Task: estimate the r²SCAN result for a Zn atom (bonded to 4 O; 3.60 Å from the defect) at interstitial H (charge +1; as a hydroxyl; nearest metals Ga at 2.4 Å, Zn at 2.4 Å, In at 3.1 Å, Ga at 3.3 Å and Ga at 3.3 Å) in InGaZnO₄ (amorphous, low density, 5.24 g/cm³) (remark: such values missed their lab check; a learned potential made the glass; the sign means little, as η is near 1).
Answer: quadrupole coupling C_Q of ⁶⁷Zn 22.6 MHz and field-gradient asymmetry η 0.96

Task: estimate the r²SCAN result for a Zn atom (bonded to 4 O; 2.39 Å from the defect) at interstitial H (charge -1; as a hydroxyl; nearest metals Zn at 2.4 Å, Ga at 2.5 Å, Zn at 3.0 Å, In at 3.2 Å and Ga at 3.3 Å) in amorphous In-Ga-Zn oxide (In:Ga:Zn = 4:2:3) (remark: such values missed their lab check; a learned potential made the glass; it may ionize in a larger cell; metals trap two of the electrons, and in HSE06 such forms are almost never as stable as charge +1; includes a lasting rearrangement of the glass).
Answer: quadrupole coupling C_Q of ⁶⁷Zn 11.8 MHz and field-gradient asymmetry η 0.77

Q: What does HSE06 on r2SCAN geometries give for a Zn atom (bonded to 5 O; to 4 O without the defect; 3.70 Å from the defect) at an O vacancy (charge 0; the missing O was bonded to 1 In and 2 Zn; nearest metals In at 1.2 Å, Zn at 2.3 Å, Zn at 2.4 Å, In at 3.0 Å and Zn at 3.1 Å) in amorphous In-Ga-Zn oxide (In:Ga:Zn = 2:1:3) (remark: such values missed their lab check; a learned potential made the glass; includes a lasting rearrangement of the glass; the sign means little, as η is near 1)?
A: The quadrupole coupling C_Q of ⁶⁷Zn is -26.6 MHz.

Task: estimate the r2SCAN with semicore states result for a Zn atom (bonded to 5 O at 2.00 to 2.15 Å) in amorphous In-Zn-O with In:Zn = 1:3 (no defects, quench #4) (remark: such values missed their lab check; a learned potential made the glass).
Answer: quadrupole coupling C_Q of ⁶⁷Zn 14.1 MHz

Task: estimate the LAK on r2SCAN geometries result for a Zn atom (bonded to 3 O; 2.74 Å from the defect) at an O vacancy (charge 0; the missing O was bonded to 4 Zn; nearest metals Zn at 1.6 Å, Zn at 1.7 Å, Zn at 1.8 Å, Zn at 1.9 Å and Zn at 2.7 Å) in amorphous multicomponent oxide with In, Ga and Zn cations in a mole ratio of 1:3:6 (remark: such values missed their lab check; a learned potential made the glass).
Answer: quadrupole coupling C_Q of ⁶⁷Zn 46.3 MHz

Q: What does r2SCAN with semicore states give for a Zn atom (bonded to 3 O at 1.85 to 1.99 Å) in amorphous multicomponent oxide with In, Ga and Zn cations in a mole ratio of 1:1:2 (no defects, quench #2) (remark: such values missed their lab check; a learned potential made the glass)?
A: The quadrupole coupling C_Q of ⁶⁷Zn is 54.8 MHz.

Q: What does HSE06 on r2SCAN geometries give for a Zn atom (bonded to 5 O; to 4 O without the defect; 3.38 Å from the defect) at interstitial H (charge -1; as a hydroxyl; nearest metals Zn at 2.2 Å, Zn at 2.3 Å, In at 2.5 Å, Zn at 2.7 Å and Zn at 2.9 Å) in amorphous multicomponent oxide with In, Ga and Zn cations in a mole ratio of 1:1:4 (remark: such values missed their lab check; a learned potential made the glass; metals trap two of the electrons, and in HSE06 such forms are almost never as stable as charge +1; includes a lasting rearrangement of the glass)?
A: The quadrupole coupling C_Q of ⁶⁷Zn is -12.3 MHz.

Q: What does HSE06 on r2SCAN geometries give for a Zn atom (bonded to 4 O; 3.92 Å from the defect) at an O vacancy (charge +2; the missing O was bonded to 3 In and 1 Zn; nearest metals Zn at 1.9 Å, In at 2.3 Å, In at 2.4 Å, In at 2.6 Å and In at 3.4 Å) in amorphous multicomponent oxide with In, Ga and Zn cations in a mole ratio of 3:1:2 (remark: such values missed their lab check; a learned potential made the glass; includes a lasting rearrangement of the glass)?
A: The quadrupole coupling C_Q of ⁶⁷Zn is -31.9 MHz.

Q: What does LAK on r2SCAN geometries give for a Zn atom (bonded to 4 O; 2.07 Å from the defect) at an O vacancy (charge +2; the missing O was bonded to 4 Zn; nearest metals Zn at 1.9 Å, Zn at 2.0 Å, Zn at 2.1 Å, Zn at 2.5 Å and Zn at 2.9 Å) in amorphous In-Zn-O with In:Zn = 1:5 (remark: such values missed their lab check; a learned potential made the glass)?
A: The quadrupole coupling C_Q of ⁶⁷Zn is 27.1 MHz.

Task: estimate the LAK on r2SCAN geometries result for a Zn atom (bonded to 5 O; to 4 O without the defect; 3.94 Å from the defect) at interstitial H (charge -1; as a hydroxyl; nearest metals Zn at 2.4 Å, Zn at 2.5 Å, In at 2.5 Å, Zn at 2.5 Å and In at 2.9 Å) in amorphous multicomponent oxide with In, Ga and Zn cations in a mole ratio of 5:1:6 (remark: such values missed their lab check; a learned potential made the glass; metals trap two of the electrons, and in HSE06 such forms are almost never as stable as charge +1; includes a lasting rearrangement of the glass).
Answer: quadrupole coupling C_Q of ⁶⁷Zn 8.9 MHz

Task: estimate the LAK on r2SCAN geometries result for a Zn atom (bonded to 4 O; 3.63 Å from the defect) at an O vacancy holding one H (charge +1; as H on metal; the missing O was bonded to 2 In, 1 Ga and 1 Zn; nearest metals Ga at 2.0 Å, In at 2.3 Å, In at 2.5 Å, Zn at 2.5 Å and In at 3.4 Å) in amorphous multicomponent oxide with In, Ga and Zn cations in a mole ratio of 5:1:3 (remark: such values missed their lab check; a learned potential made the glass).
Answer: quadrupole coupling C_Q of ⁶⁷Zn 28.1 MHz

Task: estimate the r²SCAN result for a Zn atom (bonded to 4 O at 1.98 to 2.15 Å) in amorphous In-Ga-Zn oxide (In:Ga:Zn = 10:1:1) (defect-free, quenched sample 1) (remark: such values missed their lab check; a learned potential made the glass).
Answer: quadrupole coupling C_Q of ⁶⁷Zn 24.4 MHz and field-gradient asymmetry η 0.07

Task: estimate the r²SCAN result for a Zn atom (bonded to 4 O; 3.14 Å from the defect) at an O vacancy holding two H (charge 0; as two H on metals; the missing O was bonded to 2 In and 1 Zn; nearest metals Zn at 1.9 Å, In at 2.0 Å, In at 2.1 Å, In at 3.1 Å and In at 3.4 Å) in amorphous In-Zn oxide (In:Zn = 1:1) (remark: such values missed their lab check; a learned potential made the glass; includes a lasting rearrangement of the glass).
Answer: quadrupole coupling C_Q of ⁶⁷Zn 29.1 MHz and field-gradient asymmetry η 0.02

Q: What does LAK on r2SCAN geometries give for a Zn atom (bonded to 4 O at 1.95 to 2.12 Å) in amorphous multicomponent oxide with In, Ga and Zn cations in a mole ratio of 3:2:1 (no defects, quench #1) (remark: such values missed their lab check; a learned potential made the glass)?
A: The quadrupole coupling C_Q of ⁶⁷Zn is 19.9 MHz.

Task: estimate the LAK on r2SCAN geometries result for a Zn atom (with a share of the trapped electrons; neighbours O at 1.95, 2.08 and 2.09 Å; nearest metal Zn at 2.49 Å; 1.3 Å from the defect) at an O vacancy (charge 0; the missing O was bonded to 1 Ga and 3 Zn; nearest metals Zn at 1.3 Å, Zn at 1.6 Å, Zn at 1.8 Å, Ga at 2.3 Å and Zn at 3.3 Å) in amorphous Ga-Zn-O with Ga:Zn = 1:5 (remark: such values missed their lab check; a learned potential made the glass).
Answer: quadrupole coupling C_Q of ⁶⁷Zn -22.7 MHz and field-gradient asymmetry η 0.50

Q: What does LAK on r2SCAN geometries give for a Zn atom (bonded to 4 O; 3.13 Å from the defect) at interstitial H (charge -1; as H on metal; nearest metals Zn at 1.7 Å, Zn at 1.8 Å, In at 2.1 Å, Zn at 3.1 Å and Zn at 3.7 Å) in amorphous In-Zn-O with In:Zn = 1:2 (remark: such values missed their lab check; a learned potential made the glass; usually not the lowest form at this charge)?
A: The quadrupole coupling C_Q of ⁶⁷Zn is 30.2 MHz.

Q: What does r²SCAN give for a Zn atom (bonded to 4 O; 2.96 Å from the defect) at an O vacancy holding two H (charge +2; as one H on metal and a hydroxyl; the missing O was bonded to 2 In and 2 Zn; nearest metals In at 2.2 Å, In at 2.6 Å, Zn at 2.7 Å, Zn at 3.0 Å and In at 3.8 Å) in amorphous In-Ga-Zn oxide (In:Ga:Zn = 2:1:2) (remark: such values missed their lab check; a learned potential made the glass; the structure isn't a minimum in HSE06)?
A: The quadrupole coupling C_Q of ⁶⁷Zn is 25.7 MHz and the field-gradient asymmetry η is 0.84.

Task: estimate the r2SCAN with semicore states result for a Zn atom (bonded to 4 O at 1.87 to 2.11 Å) in amorphous multicomponent oxide with In, Ga and Zn cations in a mole ratio of 4:1:1 (no defects, quench #1) (remark: such values missed their lab check; a learned potential made the glass).
Answer: quadrupole coupling C_Q of ⁶⁷Zn -32.6 MHz

Task: estimate the HSE06 on r2SCAN geometries result for a Zn atom (bonded to 5 O at 1.99 to 2.44 Å) in amorphous multicomponent oxide with In, Ga and Zn cations in a mole ratio of 2:2:1 (no defects, quench #6) (remark: such values missed their lab check; a learned potential made the glass).
Answer: quadrupole coupling C_Q of ⁶⁷Zn -17.1 MHz

Q: What does r²SCAN give for a Zn atom (bonded to 4 O at 1.90 to 2.18 Å) in amorphous multicomponent oxide with In, Ga and Zn cations in a mole ratio of 1:2:1 (no defects, quench #1) (remark: such values missed their lab check; a learned potential made the glass; the sign means little, as η is near 1)?
A: The quadrupole coupling C_Q of ⁶⁷Zn is 28.9 MHz and the field-gradient asymmetry η is 0.95.

Q: What does LAK on r2SCAN geometries give for a Zn atom (bonded to 5 O; 2.91 Å from the defect) at an O vacancy holding two H (charge +2; as one H on metal and a hydroxyl; the missing O was bonded to 3 Ga; nearest metals Ga at 1.6 Å, Ga at 2.0 Å, Ga at 2.3 Å, Zn at 3.1 Å and Ga at 3.2 Å) in amorphous Ga-Zn oxide (Ga:Zn = 2:1) (remark: such values missed their lab check; a learned potential made the glass; the sign means little, as η is near 1)?
A: The quadrupole coupling C_Q of ⁶⁷Zn is -17.0 MHz.

Task: estimate the HSE06 on r2SCAN geometries result for a Zn atom (bonded to 4 O; 2.85 Å from the defect) at interstitial H (charge -1; as H on metal; nearest metals Zn at 1.6 Å, Ga at 1.8 Å, Zn at 2.8 Å, Zn at 2.9 Å and Ga at 2.9 Å) in amorphous In-Ga-Zn oxide (In:Ga:Zn = 1:3:2) (remark: such values missed their lab check; a learned potential made the glass; usually not the lowest form at this charge).
Answer: quadrupole coupling C_Q of ⁶⁷Zn 26.3 MHz

Q: What does r²SCAN give for a Zn atom (bonded to 4 O at 1.90 to 2.11 Å) in amorphous In-Ga-Zn oxide (In:Ga:Zn = 2:1:1) (defect-free, quenched sample 7) (remark: such values missed their lab check; a learned potential made the glass)?
A: The quadrupole coupling C_Q of ⁶⁷Zn is 30.3 MHz and the field-gradient asymmetry η is 0.24.